We ran r2SCAN on RaBa2WO6 (I4/m) and found that its magnetic moment per atom is 0.00 Bohr magnetons per atom.
We ran r2SCAN on LiRhAs (Pnma, No. 62) and found that its magnetic moment per atom is 0.00 Bohr magnetons per atom.
We ran r2SCAN+rVV10 on thorium ditelluride (P-3m1, No. 164) and found that its magnetic moment per atom is 0.00 Bohr magnetons per atom.
We ran r2SCAN+rVV10 on BaAlSi (P-6m2, No. 187) and found that its magnetic moment per atom is 0.00 Bohr magnetons per atom.
When Fe3As (I-4, No. 82) is calculated with r2SCAN, the magnetic moment per atom is 2.03 Bohr magnetons per atom.
We ran r2SCAN+U+rVV10 on Cs3Zn2W2Cl13 (Cm, No. 8) and found that its magnetic moment per atom is 0.00 Bohr magnetons per atom.
We ran r2SCAN+rVV10 on Al3O4Cl (R-3) and found that its magnetic moment per atom is 0.00 Bohr magnetons per atom.
We ran r2SCAN+U on CoInF6 (P-1, No. 2) and found that its magnetic moment per atom is 0.00 Bohr magnetons per atom.